DFT results

crystal; case; theory; remark; result
a-HfO2 with an OH site density of 6.7 sites/nm²; "reaction [C3H7O]* + Hf(NMe2)4 → NMe2* + [C3H7O]Hf(NMe2)3 (Hf(NMe2)4 = tetrakis(dimethylamido)hafnium) at a full inhibitor layer of isopropanol (bound by iPrOH + OH* → C3H7O* + H2O; 5.0 per nm²), less one molecule per cell,, at a gas pressure of 10 Pa, in a 1.19 nm² simulation cell"; transition-state theory on ωB97M-V//r2SCAN+rVV10; "not checked against measurements; an unconfirmed saddle; one patch of a glass that a learned potential made; with estimated vibrations"; log10 of the forward rate constant from the adsorbed state (s⁻¹) at 250 °C -19.3
wurtzite CoO(0001) with 5.7 bridging OH per nm² (a model of cobalt's native oxide); "reaction O-H* + MoO2Cl2 → O-MoO2Cl* + HCl at a full inhibitor layer of aniline (bound by aniline + OH* → C6H6N* + H2O; 3.6 per nm²), less one molecule per cell,, 1.40 nm² cell, gas at 10 Pa"; transition-state theory on optB88-vdW//r2SCAN+rVV10; "not checked against measurements; the reference layer relaxed to a lower form; this method nearly closes the oxide's gap; with estimated vibrations"; log10 of the forward rate constant from the adsorbed state (s⁻¹) at 400 °C 3.5
Si(100)-(2×1), with one OH and one H on each dimer, and every OH on the same side of the row; "reaction O-[C3H9Si]* + MoCl5 → O-MoCl4* + [C3H9Si]Cl at a full inhibitor layer of (dimethylamino)trimethylsilane (bound by SiMe3(NMe2) + H* → SiC3H9* + C2H7N; 3.4 per nm²), 1.18 nm² cell, gas at 10 Pa"; transition-state theory on rev-vdW-DF2//r2SCAN+rVV10; "not checked against measurements; an electron may have moved between the precursor and the surface; from a constrained structure, not a true saddle; with estimated vibrations"; log10 of the forward rate constant from the adsorbed state (s⁻¹) at 400 °C -21.3
bare TiN(100); "reaction GaCl3 → GaCl2* + Cl* at a full inhibitor layer of butanethiol (bound by BuSH → C4H9S* + ½ H2; 5.6 per nm²), 1.78 nm² cell, gas at 10 Pa"; transition-state theory on rev-vdW-DF2//r2SCAN+rVV10; "not checked against measurements; from a constrained structure, not a true saddle; the inhibitors move aside, over an unknown barrier; the reference layer relaxed to a lower form; the top may be a constrained point on the way into the layer; with estimated vibrations"; log10 of the forward rate constant from the adsorbed state (s⁻¹) at 250 °C -3.0
Mo(110)-(2×1)-O (0.5 ML, threefold hollow sites); "reaction [C6H6N]* + Hf(NMe2)4 → NMe2* + [C6H6N]Hf(NMe2)3 (Hf(NMe2)4 = tetrakis(dimethylamido)hafnium) at a full inhibitor layer of aniline (bound by aniline → C6H6N* + ½ H2; 3.9 per nm²), at a gas pressure of 10 Pa, in a 1.82 nm² simulation cell"; transition-state theory on rev-vdW-DF2//r2SCAN+rVV10; "not checked against measurements; from a constrained structure, not a true saddle; with estimated vibrations"; log10 of the forward rate constant from the adsorbed state (s⁻¹) at 250 °C -29.6
bare (0001) face of ruthenium; "reaction TiI4 → TiI3* + I* at a full inhibitor layer of butanethiol (bound by BuSH → C4H9S* + ½ H2; 5.7 per nm²), at a gas pressure of 10 Pa, in a 1.57 nm² simulation cell"; transition-state theory on optB88-vdW//r2SCAN+rVV10; "not checked against measurements; from a constrained structure, not a true saddle; its electronic state is in doubt; the inhibitors move aside, over an unknown barrier; the top may be a constrained point on the way into the layer; with estimated vibrations"; log10 of the forward rate constant from the adsorbed state (s⁻¹) at 400 °C -20.3
bare (111) face of copper; "reaction Hf(NMe2)4 → Hf(NMe2)3* + NMe2* (Hf(NMe2)4 = tetrakis(dimethylamido)hafnium) at a full inhibitor layer of isopropanol (bound by iPrOH → C3H7O* + ½ H2; 3.4 per nm²), at a gas pressure of 10 Pa, in a 1.48 nm² simulation cell"; transition-state theory on optB88-vdW//r2SCAN+rVV10; "not checked against measurements; from a constrained structure, not a true saddle; the inhibitors move aside, over an unknown barrier; with estimated vibrations"; log10 of the forward rate constant from the adsorbed state (s⁻¹) at 250 °C -12.7
bare (110) face of tungsten; "reaction [C4H9S]* + HfCp2Cl2 → Cl* + [C4H9S]Hf(C5H5)2Cl (HfCp2Cl2 = dichlorobis(cyclopentadienyl)hafnium) at a full inhibitor layer of butanethiol (bound by BuSH → C4H9S* + ½ H2; 6.1 per nm²), less one molecule per cell,, at a gas pressure of 10 Pa, in a 1.48 nm² simulation cell"; transition-state theory on rev-vdW-DF2//r2SCAN+rVV10; "not checked against measurements; from a constrained structure, not a true saddle; the reference layer relaxed to a lower form; with estimated vibrations"; log10 of the forward rate constant from the adsorbed state (s⁻¹) at 250 °C -36.4
a-Al2O3 with an OH site density of 7.2 sites/nm²; "reaction Mo(CO)6 → Mo(CO)5* + CO at a full inhibitor layer of octylphosphonic acid (bound by OctPO3H2 → OctPO3H2*; 4.5 per nm²), less one molecule per cell,, at a gas pressure of 10 Pa, in a 1.11 nm² simulation cell"; transition-state theory on ωB97M-V//r2SCAN+rVV10; "not checked against measurements; a higher saddle may lie on the way; an unconfirmed saddle; one patch of a glass that a learned potential made; the reference layer relaxed to a lower form; the slab has a lower form; with estimated vibrations"; log10 of the forward rate constant from the adsorbed state (s⁻¹) at 250 °C -8.8
amorphous Si2N2O with 1.7 NH2, 3.4 OH and 3.4 NH per nm²; "reaction N-H* + Ru(EtCp)2 → N-Ru(EtCp)* + EtCpH (Ru(EtCp)2 = bis(ethylcyclopentadienyl)ruthenium) at a full inhibitor layer of (dimethylamino)trimethylsilane (bound by SiMe3(NMe2) + H* → SiC3H9* + C2H7N; 2.5 per nm²), less one molecule per cell,, 1.18 nm² cell, gas at 10 Pa"; transition-state theory on ωB97M-V//r2SCAN+rVV10; "not checked against measurements; its edge-sharing tetrahedra may be unusually reactive; one patch of a glass that a learned potential made; the slab has a lower form; with estimated vibrations"; log10 of the forward rate constant from the adsorbed state (s⁻¹) at 250 °C -17.8
pristine cubic TaN(100), distorted; "reaction BuSH → SBu* + H* (by S-H scission, with the H going to the surface's N; BuSH = butanethiol), at a gas pressure of 10 Pa, in a 1.54 nm² simulation cell"; transition-state theory on rev-vdW-DF2//r2SCAN+rVV10; "this method missed its lab check on sticking probabilities; a structure isn't fully relaxed; its electronic state is in doubt; the ideal slab's distortion is peculiar to this cell; with estimated vibrations"; log10 of the forward rate constant from the adsorbed state (s⁻¹) at 250 °C 9.9
disordered RuO2 layer on Ru(0001), with 3.8 OH per nm² (a model of ruthenium's native oxide); "reaction [C6H5N]H* + Ru(EtCp)2 → [C6H5N]Ru(EtCp)* + EtCpH (Ru(EtCp)2 = bis(ethylcyclopentadienyl)ruthenium) at a full inhibitor layer of aniline (bound by aniline + OH* → C6H6N* + H2O; 3.8 per nm²), less one molecule per cell,, at a gas pressure of 10 Pa, in a 1.57 nm² simulation cell"; transition-state theory on optB88-vdW//r2SCAN+rVV10; "not checked against measurements; its electronic state is in doubt; one patch of a glass that a learned potential made; with estimated vibrations"; log10 of the forward rate constant from the adsorbed state (s⁻¹) at 250 °C -17.3
(101)-oriented α-cristobalite SiO2 capped with 4.9 OCH3 per nm² of surface; reaction MoOCl4 → MoOCl4* (with its Mo=O added across a bond of the surface's Si, which opens), at a gas pressure of 10 Pa, in a 1.63 nm² simulation cell; transition-state theory on HSE06-D3(BJ)//r2SCAN+rVV10; "r2SCAN+rVV10 missed its lab check on sticking probabilities; with estimated vibrations"; log10 of the forward rate constant from the adsorbed state (s⁻¹) at 250 °C -19.3
amorphous Si3N4 with 4.3 NH2 and 4.3 NH per nm², carrying the product of N-H* + Ru(cymene)(chd) → N-Ru(cymene)(chd·H)*; reaction Ru(cymene)(chd·H)* + H2 → RuH(cymene)(chd·H)* + H* (with that H on an atom that held the fragment), at a gas pressure of 10 Pa, in a 1.16 nm² simulation cell; transition-state theory on optB88-vdW//r2SCAN+rVV10; "not checked against measurements; a lower path may exist; its edge-sharing tetrahedra may be unusually reactive; one patch of a glass that a learned potential made; the reference surface relaxed to a lower form; the slab has a lower form; the surface rearranged as it relaxed; with estimated vibrations"; log10 of the forward rate constant from the adsorbed state (s⁻¹) at 250 °C 0.4
bare Co(0001); "reaction [C4H9S]* + HfCl4 → Cl* + [C4H9S]HfCl3 at a full inhibitor layer of butanethiol (bound by BuSH → C4H9S* + ½ H2; 6.1 per nm²), less one molecule per cell,, 1.47 nm² cell, gas at 10 Pa"; transition-state theory on optB88-vdW//r2SCAN+rVV10; "not checked against measurements; from a constrained structure, not a true saddle; the products lie above the transition state; the top may be a constrained point on the way into the layer; with estimated vibrations"; log10 of the forward rate constant from the adsorbed state (s⁻¹) at 250 °C 6.7
amorphous MoO3 with 4.1 OH per nm² (a model of molybdenum's native oxide); "reaction O-[C4H12NSi]* + HfCl4 → O-HfCl3* + [C4H12NSi]Cl at a full inhibitor layer of bis(dimethylamino)dimethylsilane (bound by SiMe2(NMe2)2 + H* → SiC4H12N* + C2H7N; 2.0 per nm²), less one molecule per cell,, 1.46 nm² cell, gas at 10 Pa"; transition-state theory on HSE06-D3(BJ)//r2SCAN+rVV10; "not checked against measurements; a surface atom is drawn up, over an unknown barrier; from a constrained structure, not a true saddle; one patch of a glass that a learned potential made; the reference layer relaxed to a lower form; with estimated vibrations"; log10 of the forward rate constant from the adsorbed state (s⁻¹) at 250 °C -4.8
bare Rh(111); "reaction [C4H9S]* + Ru(EtCp)2 → EtCp* + [C4H9S]Ru(EtCp) (Ru(EtCp)2 = bis(ethylcyclopentadienyl)ruthenium) at a full inhibitor layer of butanethiol (bound by BuSH → C4H9S* + ½ H2; 7.0 per nm²), 0.99 nm² cell, gas at 10 Pa"; transition-state theory on optB88-vdW//r2SCAN+rVV10; "not checked against measurements; a structure isn't fully relaxed; a surface atom is drawn up, over an unknown barrier; an inhibitor lifts off the surface, over an unknown barrier; from a constrained structure, not a true saddle; its electronic state is in doubt; r2SCAN+rVV10's magnetism here may be an artefact; with estimated vibrations"; log10 of the forward rate constant from the adsorbed state (s⁻¹) at 250 °C -31.4